thermal ALD of RuSi using Ru<sub>3</sub>(CO)<sub>12</sub> followed by SiHCl<sub>3</sub> and then H<sub>2</sub> on Ru/Si-terminated CsCl-type RuSi(110), doses: 10 Pa for 2 s then 100 Pa for 10 s then 100 Pa for 10 s, with 5 s purges
functional: a mean-field microkinetic model on optB88-vdW//rev-vdW-DF2 (worse than guessing on published processes)
remark: this model missed its lab check; growth from the precursor alone may be false; the model has no sink for the precursor's carbon, so any that stays limits growth; unlimited, CVD-like growth from an endless supply of gas, off the film's composition, with solid C favoured
net Ru growth per cycle at 100 °C: 1.4 atoms/nm²
net Si growth per cycle at 100 °C: 0.071 atoms/nm²
net Ru growth per cycle at 200 °C: 650 atoms/nm²
net Si growth per cycle at 200 °C: 3.3 atoms/nm²
net Ru growth per cycle at 400 °C: 140000 atoms/nm²
net Si growth per cycle at 400 °C: 3.9 atoms/nm²

thermal ALD of Ru on Ru(0001) from Ru(C6H6)(tmm), then chd, doses: 10 Pa for 2 s then 100 Pa for 10 s, with 5 s purges, chd: 1,3-cyclohexadiene, tmm: trimethylenemethane
functional: a mean-field microkinetic model on RPBE//rev-vdW-DF2 (worse than guessing on published processes)
remark: this model missed its lab check; the model has no sink for the precursor's carbon, so any that stays limits growth; no growth of Ru, with solid C favoured; that may be false, as this functional puts deposition too far uphill
net Ru growth per cycle at 200 °C: 0.00 atoms/nm²
net Ru growth per cycle at 300 °C: 0.00 atoms/nm²
net Ru growth per cycle at 400 °C: 0.00 atoms/nm²